Simulation summary

Compound  Space group  System  measured  Theory  Result
BPS4 (boron thiophosphate)  I-4  -  -  PET-OMAD-S (machine-learned potential)  elastic stiffness c44 35.55 GPa; VRH Poisson's ratio 0.207; isotropic aggregate VP 5.785 km/s; polycrystalline transverse sound velocity 3.516 km/s; Debye temperature from elastic constants 436.3 K
HfZrAlN3  I4mm  -  -  DFT (PBEsol)  product of resistivity and electron mean free path in the ab plane 9.700 10⁻¹⁶ Ω m²; ρλ along the c-axis 65.65 10⁻¹⁶ Ω m²; VRH Poisson's ratio 0.207; isotropic aggregate VP 7.678 km/s; polycrystalline transverse sound velocity 4.666 km/s; Debye temperature from elastic constants 695.6 K
HfZr3N4  I4/mmm  -  -  DFT (PBEsol)  length of lattice vector a 4.539 Å; unit-cell edge length c 9.083 Å; crystallographic density Dx 9.019 g/cc; mean nearest-neighbour (NN) spacing 2.258 Å
Ca4TeS3  Pm-3m  -  -  DFT (PBE)  conduction-band effective mass 0.40 m0
L12 NbIr3  -  -  -  DFT (PBEsol)  formation energy from the elements -0.63 eV/atom
AlSb (aluminum antimonide)  -  -  shear modulus 33 GPa (polycrystal, 298 K), Young's modulus 79.4 GPa (zincblende, isotropic polycrystal average), C11 89.4 GPa (cubic ZnS structure), C12 44.3 GPa (300 K), C44 41.55 GPa (sphalerite, 300 K, ultrasonic wave propagation)  PET-OMAD-S (machine-learned potential)  shear modulus (VRH average) 29.28 GPa; Young's modulus E in the Hill approximation 72.87 GPa; elastic stiffness c11 74.31 GPa; elastic stiffness c12 34.05 GPa; elastic stiffness c44 37.65 GPa; maximum phonon frequency at Γ (simulation cell) 339.8 cm-1
HfZrTi2N4  I-4m2  -  -  r2SCAN meta-GGA  mean atomic volume 10.8 A^3/atom
CaBe2P2  P-3m1  -  -  DFT (PBEsol)  calculated smallest valence-to-conduction band gap at the same k-point 1.335 eV
NaCl (sodium chloride)  -  P = 8 GPa  -  revPBE  conduction-band effective mass 0.39 m0
HfCu2In  Fm-3m  -  -  PET-OMAD-S (machine-learned potential)  incompressibility 126 GPa
NiAl2  Cmcm  -  -  DFT (PBEsol)  crystallographic density Dx 4.752 g/cc; mean nearest-neighbour (NN) spacing 2.517 Å; length of lattice vector a 3.497 Å; lattice parameter b 11.59 Å; unit-cell edge length c 3.884 Å; average Ni-site bond length (12 nearest neighbors) 2.658 Å
Ta (tantalum)  Im-3m  P = 3 GPa  Ta (Im-3m) at ambient pressure: band gap 0 eV (a metal, no gap)  optB88-vdW  calculated band-gap energy 0.00 eV